Computed values

Task: estimate the r2SCAN+rVV10 result for a film of Fm-3m TiC(100) on P2_1/c NdCuS2(110) (remark: this method failed a lab check: work of separation).
Answer: work of separation 1.00 J/m²

Q: What does r2SCAN+rVV10 with HSE06 band edges give for Nb(110) in contact with NaCl(001)?
A: The electron barrier is 1.97 eV.

Task: estimate the r2SCAN+rVV10 result for a film of Pm-3m RbCaF3(100) on P6_3/mmc GaSe(0001).
Answer: work of separation 0.253 J/m², shortest distance across 3.14 Å and interface dipole -0.207 eV

Q: What does rVV10 give for BiGeTe3 (P-31m, #162)?
A: The formation energy is -0.14 eV per atom.

When Ag on TiO2 is measured, the Schottky barrier for electrons is 0.9 eV (film, approximate, after annealing at 250 C in air, I-V).
Q: What does r2SCAN+rVV10 with HSE06 band edges give for Ag(001) in contact with brookite-structured TiO2(110)?
A: The electron barrier is 0.389 eV.

Q: What does r2SCAN+rVV10 with HSE06 band edges give for C2/m NbSb2(10-1)/Pm-3m Ca3SnO(100) (remark: this method failed a lab check: a barrier's change between two metals on one substrate)?
A: The electron barrier is 0.784 eV and the hole barrier is -0.544 eV.

Task: estimate the r2SCAN+rVV10 result for P63/mmc WS2(0001) on R-3 CaSnO3(0001).
Answer: work of separation 0.452 J/m², shortest distance across 3.08 Å and interface dipole 0.693 eV

Task: estimate the r2SCAN+rVV10 with HSE06 band edges result for P-4m2 InGaP2(100) [zincblende (110)] on Fm-3m SrSe(100).
Answer: valence offset (film less substrate) 0.769 eV and conduction offset (film less substrate) -0.390 eV